## W at the Σ5 (210)[001] symmetric tilt grain boundary in fcc Cu, substitutional solute on the Cu site, 3.5 atoms nm⁻²
r2SCAN results
nearest-neighbour W–Cu spacing (minimum): 2.62 angstrom
q_Bader(W solute): 0.64 e
grain boundary expansion relative to the clean boundary, measured along the boundary normal: 0.11 angstrom